Simulation summary

r2SCAN meta-GGA run on Al₂TaO₅ [No. 143] finished: enthalpy of formation = -3.10 eV/atom
r²SCAN+rVV10 run on AuSnF₃ [No. 2] finished: enthalpy of formation = -2.04 eV/atom
r2SCAN meta-GGA run on Ti₇Ru₄Os₅Sb₄ [No. 160] finished: enthalpy of formation = -0.62 eV/atom
r²SCAN+rVV10 run on CoGaNbS4 [P2/m] finished: enthalpy of formation = -0.90 eV/atom
r2SCAN meta-GGA run on Cu2AgIn3 [Pmma] finished: enthalpy of formation = -0.03 eV/atom
r²SCAN+U run on Cu3WO5 [Amm2] finished: enthalpy of formation = -1.28 eV/atom
r²SCAN+rVV10 run on Sn₃NbTe₅ [No. 1] finished: enthalpy of formation = -0.34 eV/atom
r²SCAN+U run on Cs₃FeI₅F [No. 7] finished: enthalpy of formation = -1.47 eV/atom
r²SCAN+rVV10 run on Sn₂NbSiS₆ [No. 166] finished: enthalpy of formation = -0.64 eV/atom
r²SCAN+rVV10 run on Sc₂RuCd [No. 221] finished: enthalpy of formation = -0.50 eV/atom
HSE06 hybrid DFT run on Ca₄Mg₃CdAs₄I₄ [No. 164] finished: enthalpy of formation = -1.28 eV/atom
r2SCAN meta-GGA run on Pb₇C₂ [No. 11] finished: enthalpy of formation = 0.10 eV/atom